MnFeO2(OH)2 (space group P1) by r2SCAN+U+rVV10 (remark: the magnetic order is undecided) => magnetic moment 0.00 μB per atom
BiTh2ON (space group I-4m2) by r2SCANh => magnetic moment 0.00 μB per atom
Ta2CCl2 (space group R-3m) by r2SCAN+rVV10 => magnetic moment 0.00 μB per atom
TlIrS2 (space group P6_3/mmc) by r2SCAN+rVV10 => magnetic moment 0.00 μB per atom
Mn2Ni4Zn (space group P2/m) by r²SCAN => magnetic moment 1.10 μB per atom
FeAlF6 (space group Fm-3m) by r²SCAN => magnetic moment 0.00 μB per atom
PmBiO3 (space group C2) by r²SCAN (remark: 4f moments left out) => magnetic moment 0.00 μB per atom
PtIF (space group Pc) by r2SCAN+rVV10 => magnetic moment 0.00 μB per atom
Nb2Ni3Sb3 (space group Imm2) by r²SCAN => magnetic moment 0.00 μB per atom
NaCuFe2Se3S (space group P1) by r²SCAN => magnetic moment 0.00 μB per atom
Y2ZrO5 (space group C2/m) by r²SCAN => magnetic moment 0.00 μB per atom
Cu2Mg2O5 (space group P-1) by r2SCAN+rVV10 => magnetic moment 0.00 μB per atom